Simulation summary

Compound & Space group & Case & Functional & Remark & Result \\
\hline
CsSc₄Ir₁₂Zn₂Sn₂ & Cmmm, no. 65 & - & DFT (r2SCAN) & - & magnetic moment per atom 0.00 Bohr magnetons per atom \\
MnCo₂Al₄ & R3̄m, no. 166 & - & DFT (r2SCAN) & - & largest site-resolved magnetic moment 3.17 μ_B; μ0M 0.00 T; absolute spin polarisation at the Fermi level 0.00 %; energy of the lowest non-ferromagnetic order relative to the ferromagnetic state -16 meV per magnetic atom \\
MnHfN₂ & Pna2₁, no. 33 & (001) slab & DFT (r2SCAN) & may be polar & E_surf 1.80 J/m2 \\
Hf₂TiOs₂Pd₂ & I4/mmm, no. 139 & - & DFT (PBEsol) & - & bulk modulus B0 216 GPa \\
Mn₄₀Fe₁₅B & P1, no. 1 & - & DFT (r2SCAN) & - & largest site-resolved magnetic moment 3.69 μ_B; μ0M 0.04 T; absolute spin polarisation at the Fermi level 7 %; energy of the lowest non-ferromagnetic order relative to the ferromagnetic state -106 meV per magnetic atom \\
Zr₃Pt₂CuIn₂Sb & Cm, no. 8 & (101̄) slab & DFT (r2SCAN) & may be polar & E_surf 1.75 J/m2 \\
La₂Zr₂O₅SeS & Cmcm, no. 63 & - & DFT (r2SCAN) & - & shear elastic modulus 51 GPa; tensile modulus 135 GPa \\
Na₇AgSi₄O₁₂ & P1, no. 1 & - & DFT (r2SCAN) & - & ΔEf -2.43 eV atom⁻¹ \\